Calculated properties

- breakdown of Ir(C2H4)Cl2 already adsorbed on iridium (111) into IrCl2* and C2H4*: rev-vdW-DF2 length of the breaking Ir-C bond in the transition state 2.64 angstrom, magnitude of the imaginary frequency at the transition state in the rigid-slab approximation 53 cm^-1, net Bader charge of the adsorbate at the transition state -0.34 e, zero-point energy contribution to the forward activation barrier -0.07 eV
- Ir(CH2CHCH2)(CO)3* + H* → Ir(CO)3* + CH3CHCH2* on the Si-terminated IrSi(011) surface (b < a < c): rev-vdW-DF2 (remark: a much lower path may exist; DFT didn't follow the whole path) length of the breaking Ir-C bond in the transition state 2.19 angstrom, r(C···H) of the newly forming bond in the transition structure 3.23 angstrom, magnitude of the imaginary frequency at the transition state in the rigid-slab approximation 161 cm^-1, net Bader charge of the adsorbate at the transition state -1.96 e, zero-point energy contribution to the forward activation barrier -0.03 eV